Computed values

1. non-crystalline SiO2 with 4.1 surface OH groups per square nanometer, isopropoxodimethylaluminium adsorbed on a full inhibitor layer of acetic acid (bound by AcOH + OH* → C2H3O2* + H2O; 3.4 per nm²), less one molecule per cell,, 1.45 nm² of surface per supercell: transition-state theory on ωB97M-V//r2SCAN+rVV10 (remark: not checked against measurements; one patch of a glass that a learned potential made; the slab has a lower form; with estimated vibrations) Arrhenius activation energy of molecular desorption (250 °C) 1.38 eV, log10 of the rate constant of molecular desorption in s⁻¹ (150 °C) 3.7, log10 of the rate constant of molecular desorption in s⁻¹ (250 °C) 6.9, log10 of the rate constant of molecular desorption in s⁻¹ (350 °C) 9.0
2. clean ruthenium (0001) surface, AlCl3 adsorbed on a full inhibitor layer of aniline (bound by aniline → C6H6N* + ½ H2; 1.9 per nm²), 1.57 nm² of surface per supercell: transition-state theory on optB88-vdW//r2SCAN+rVV10 (remark: not checked against measurements; with estimated vibrations) Arrhenius activation energy of molecular desorption (250 °C) 2.40 eV, log10 of the rate constant of molecular desorption in s⁻¹ (150 °C) -11.6, log10 of the rate constant of molecular desorption in s⁻¹ (250 °C) -6.1, log10 of the rate constant of molecular desorption in s⁻¹ (350 °C) -2.4
3. clean tungsten (110) surface, trimethylaluminium adsorbed on a full inhibitor layer of (dimethylamino)trimethylsilane (bound by SiMe3(NMe2) → SiC5H14N* + ½ H2; 2.0 per nm²), less one molecule per cell,, 1.48 nm² of surface per supercell: transition-state theory on r2SCAN+rVV10 (remark: not checked against measurements; with estimated vibrations) Arrhenius activation energy of molecular desorption (250 °C) 2.22 eV, log10 of the prefactor of molecular desorption in s⁻¹ (250 °C) 19.3, log10 of the rate constant of molecular desorption in s⁻¹ (150 °C) -7.1, log10 of the rate constant of molecular desorption in s⁻¹ (250 °C) -2.1, log10 of the rate constant of molecular desorption in s⁻¹ (350 °C) 1.3
4. amorphous Si3N4 with surface densities of 4.3 NH2 and 4.3 NH per nm², dicarbonyl(cyclopentadienyl)cobalt adsorbed, 1.16 nm² of surface per supercell: transition-state theory on ωB97M-V//r2SCAN+rVV10 (remark: not checked against measurements; one patch of a glass that a learned potential made; the slab has a lower form) Arrhenius activation energy of molecular desorption (250 °C) 0.66 eV, log10 of the rate constant of molecular desorption in s⁻¹ (150 °C) 9.1, log10 of the rate constant of molecular desorption in s⁻¹ (250 °C) 10.7, log10 of the rate constant of molecular desorption in s⁻¹ (350 °C) 11.7, log10 of the rate constant of molecular desorption in s⁻¹ (450 °C) 12.4
5. clean (100) surface of TiN, bis(ethylcyclopentadienyl)ruthenium adsorbed on a full inhibitor layer of dichlorodimethylsilane (bound by SiMe2Cl2 → SiC2H6Cl* + Cl*; 1.7 per nm²), less one molecule per cell,, 1.78 nm² of surface per supercell: transition-state theory on r2SCAN+rVV10 (remark: not checked against measurements; with estimated vibrations) Arrhenius activation energy of molecular desorption (250 °C) 1.28 eV, log10 of the prefactor of molecular desorption in s⁻¹ (250 °C) 18.2, log10 of the rate constant of molecular desorption in s⁻¹ (150 °C) 2.9, log10 of the rate constant of molecular desorption in s⁻¹ (250 °C) 5.9, log10 of the rate constant of molecular desorption in s⁻¹ (350 °C) 7.8
6. non-crystalline Al2O3 with 7.2 surface OH groups per square nanometer, dicarbonyl(methylcyclopentadienyl)(nitrosyl)molybdenum adsorbed on a full inhibitor layer of acetylacetone (enol) (bound by Hacac + OH* → C5H7O2* + H2O; 3.6 per nm²), less one molecule per cell,, 1.11 nm² of surface per supercell: transition-state theory on r2SCAN+rVV10 (remark: not checked against measurements; one patch of a glass that a learned potential made; the slab has a lower form; with estimated vibrations) Arrhenius activation energy of molecular desorption (250 °C) 0.56 eV, log10 of the prefactor of molecular desorption in s⁻¹ (250 °C) 17.9, log10 of the rate constant of molecular desorption in s⁻¹ (150 °C) 11.2, log10 of the rate constant of molecular desorption in s⁻¹ (250 °C) 12.5
7. non-crystalline HfO2 with 6.7 surface OH groups per square nanometer, bis(cyclopentadienyl)dimethylhafnium adsorbed on a full inhibitor layer of aniline (bound by aniline + OH* → C6H6N* + H2O; 4.2 per nm²), less one molecule per cell,, 1.19 nm² of surface per supercell: transition-state theory on HSE06-D3(BJ)//r2SCAN+rVV10 (remark: not checked against measurements; one patch of a glass that a learned potential made; with estimated vibrations) Arrhenius activation energy of molecular desorption (250 °C) 0.74 eV, log10 of the rate constant of molecular desorption in s⁻¹ (150 °C) 9.0, log10 of the rate constant of molecular desorption in s⁻¹ (250 °C) 10.7, log10 of the rate constant of molecular desorption in s⁻¹ (350 °C) 11.8